Crystal  Symmetry  Case  Theory  Remark  Result  expt.
Ag$_{6}$AsPS$_{8}$  Pm  -1.6% uniaxial strain along [100]  CHGNet 0.3.0 (machine-learned potential)  -  frequency of the lowest Γ-point optical mode (negative values denote imaginary frequencies) -56.47 cm-1  -
InAl$_{2}$N$_{3}$  P$\bar{3}$m1  +1% uniaxial strain along [1-100]  GGA-PBEsol  -  frequency of the lowest Γ-point optical mode (negative values denote imaginary frequencies) 152.7 cm-1; Tr(κ$_{L}$)/3 at 300 K 13.59 W/(m K); basal-plane (⊥ c) lattice thermal conductivity at T = 300 K 14.53 W/(m K); c-axis κ$_{lat}$ at 300 K 11.70 W/(m K); κ$_{l}$,avg (300 K, no isotope scattering) 13.60 W/(m K)  -
InAl3AsSb3  R3m  -  GGA-PBEsol  -  frequency of the lowest Γ-point optical mode (negative values denote imaginary frequencies) 32.14 cm-1; Tr(κ$_{L}$)/3 at 300 K 10.46 W/(m K); basal-plane (⊥ c) lattice thermal conductivity at T = 300 K 12.70 W/(m K); κ$_{l}$,avg (300 K, no isotope scattering) 10.55 W/(m K)  -
ordered Mg$_{0.625}$Cd$_{0.125}$Zn$_{0.25}$O  P4/mmm  at 10 GPa  GGA-PBEsol  -  frequency of the lowest Γ-point optical mode (negative values denote imaginary frequencies) 72.45 cm-1  -
NbPt3  Pm-3m  +1% biaxial strain in the (001) plane, other dimensions held  BEEF-vdW  -  frequency of the lowest Γ-point optical mode (negative values denote imaginary frequencies) 90.27 cm-1  -
Sn$_{2}$PbSi  I$\bar{4}$2d  -2% uniaxial strain along [110]  GGA-PBEsol  -  frequency of the lowest Γ-point optical mode (negative values denote imaginary frequencies) 27.89 cm-1  -
ordered V$_{2}$Ga$_{0.5}$Al$_{0.5}$N  P$\bar{6}$m2  -  PET-MAD-S 1.6 (machine-learned potential)  -  frequency of the lowest Γ-point optical mode (negative values denote imaginary frequencies) 112.2 cm-1  -
CaMg$_{2}$Ga$_{4}$  I4/mmm  -  PET-MAD-S 1.6 (machine-learned potential)  -  frequency of the lowest Γ-point optical mode (negative values denote imaginary frequencies) -52.66 cm-1  -
ordered Mg$_{0.5}$Zn$_{0.5}$Te  I$\bar{4}$2d  +1% biaxial strain in the (110) plane, other dimensions held  HSE  -  frequency of the lowest Γ-point optical mode (negative values denote imaginary frequencies) 59.19 cm-1  -
MnPt5  P4/mmm  -  GGA-PBEsol  not the ground state  frequency of the lowest Γ-point optical mode (negative values denote imaginary frequencies) 51.54 cm-1  -
Ge$_{6}$S$_{5}$Se  C2/m  -  PET-MAD-S 1.6 (machine-learned potential)  -  frequency of the lowest Γ-point optical mode (negative values denote imaginary frequencies) -140.0 cm-1  -
CoGe2  Cmce  +3% biaxial strain in the (100) plane, other dimensions held  PET-MAD-S 1.6 (machine-learned potential)  -  frequency of the lowest Γ-point optical mode (negative values denote imaginary frequencies) 91.86 cm-1  -
SiCl$_{3}$  R$\bar{3}$  -  DFT-LDA  -  frequency of the lowest Γ-point optical mode (negative values denote imaginary frequencies) 46.11 cm-1  -
Ca$_{3}$Zn$_{2}$Ga  P4/mmm  +1% biaxial strain in the (100) plane, other dimensions held  PET-OMAD-S (machine-learned potential)  -  frequency of the lowest Γ-point optical mode (negative values denote imaginary frequencies) 81.34 cm-1  -
rocksalt GaN  Fm$\bar{3}$m  +1% uniaxial strain along [001]  r²SCAN  -  frequency of the lowest Γ-point optical mode (negative values denote imaginary frequencies) 210.7 cm-1; Tr(κ$_{L}$)/3 at 300 K 11.29 W/(m K); basal-plane (⊥ c) lattice thermal conductivity at T = 300 K 11.59 W/(m K); c-axis κ$_{lat}$ at 300 K 10.70 W/(m K); κ$_{l}$,avg (300 K, no isotope scattering) 11.36 W/(m K)  GaN (P63mc): thermal conductivity 2 W/(cm K) (single crystal, 1e+18 carriers per cm³, in the basal plane, 298 K, n-type, laser flash), thermal conductivity 2 W/(cm K) (single crystal, 1e+18 carriers per cm³, along c, 298 K, n-type, laser flash); unstrained GaN (P63mc): thermal conductivity 2 W/(cm K), or 200 W/(m K) (approximate)
CdIn4P4Se  R3m  -  r²SCAN  -  frequency of the lowest Γ-point optical mode (negative values denote imaginary frequencies) 32.73 cm-1  -
Ra$_{2}$AuInO$_{4}$  P4/mmm  +1.5% biaxial strain in the (110) plane  PET-MAD-S 1.6 (machine-learned potential)  -  frequency of the lowest Γ-point optical mode (negative values denote imaginary frequencies) 36.42 cm-1  -
Hg$_{2}$CdSTe$_{2}$  Cm  -  Stillinger-Weber (force field)  -  frequency of the lowest Γ-point optical mode (negative values denote imaginary frequencies) 53.70 cm-1  -
ordered In$_{0.5}$Al$_{0.5}$Y$_{2}$Zn  R$\bar{3}$m  -  PET-OMAD-S (machine-learned potential)  -  frequency of the lowest Γ-point optical mode (negative values denote imaginary frequencies) 75.29 cm-1  -
Nb5Fe  P4/mmm  -0.8% biaxial strain in the (001) plane  HSE  -  frequency of the lowest Γ-point optical mode (negative values denote imaginary frequencies) 31.47 cm-1  -
CaHg$_{2}$  Imma  -  HSE  doubtful  frequency of the lowest Γ-point optical mode (negative values denote imaginary frequencies) 11.78 cm-1  -
Pd2Tl3  P-3m1  -0.8% biaxial strain in the (10-10) plane  GGA-PBEsol  -  frequency of the lowest Γ-point optical mode (negative values denote imaginary frequencies) 59.97 cm-1  -
Ti$_{2}$Co  I4/mmm  at 4 GPa  r²SCAN  -  frequency of the lowest Γ-point optical mode (negative values denote imaginary frequencies) 218.6 cm-1  -
LaSb$_{2}$B$_{2}$N  I4/mmm  -  GGA-PBEsol  -  frequency of the lowest Γ-point optical mode (negative values denote imaginary frequencies) -34.82 cm-1  -
YLi2RbCl6  #148  4 GPa  r²SCAN  -  frequency of the lowest Γ-point optical mode (negative values denote imaginary frequencies) 53.99 cm-1; direction-averaged optical dielectric constant 2.659; zero-frequency electronic refractive index (directional average) 1.631; birefringence (n$_{e}$ − n$_{o}$) -0.078  -
AgSnF3  P1  -  GGA-PBEsol  -  frequency of the lowest Γ-point optical mode (negative values denote imaginary frequencies) 42.15 cm-1; direction-averaged optical dielectric constant 4.182; zero-frequency electronic refractive index (directional average) 2.045  -
ZnIn$_{2}$TiO$_{6}$  R3  -  r²SCAN  -  frequency of the lowest Γ-point optical mode (negative values denote imaginary frequencies) 96.07 cm-1; direction-averaged optical dielectric constant 4.830; zero-frequency electronic refractive index (directional average) 2.198; birefringence (n$_{e}$ − n$_{o}$) -0.114  -
Sc$_{2}$N  R$\bar{3}$m  -  HSE  -  frequency of the lowest Γ-point optical mode (negative values denote imaginary frequencies) 217.1 cm-1  -
LuTiN$_{2}$  R$\bar{3}$m  -  r²SCAN  -  frequency of the lowest Γ-point optical mode (negative values denote imaginary frequencies) 163.8 cm-1; ρ$_{ab}$ (phonon-limited, 300 K) 20.42 μΩ-cm; ρ$_{c}$ (phonon-limited, 300 K) 16.22 μΩ-cm; e-ph coupling constant 0.482; electronic MFP λ$_{e}$ (T = 300 K) 5.857 nm  -
AgPS$_{3}$  Immm  -  PET-OMAD-S (machine-learned potential)  -  frequency of the lowest Γ-point optical mode (negative values denote imaginary frequencies) -124.0 cm-1  -
ordered Sn$_{0.1}$Ge$_{0.3}$Si$_{0.6}$  I$\bar{4}$m2  -3% uniaxial strain along [110], other dimensions held  GFN1-xTB (tight binding)  -  frequency of the lowest Γ-point optical mode (negative values denote imaginary frequencies) 24.41 cm-1  -
ScInS$_{2}$  R$\bar{3}$m  -  GGA-PBEsol  -  frequency of the lowest Γ-point optical mode (negative values denote imaginary frequencies) 51.47 cm-1  -